First-principles data

HISS predicts that the (1 1 0) surface plane of Mo2IrCo (P4/mmm) (3.8 Å slab) has a calculated band gap of 0.00 eV.

HSE12 gives the (0 1 0) surface plane of AlCu (P2_1/m) (6.0 Å slab) a calculated band gap of 0.00 eV. Experimentally, bulk AlCu (C2/m) has a band gap of 0 eV (metallic, no gap).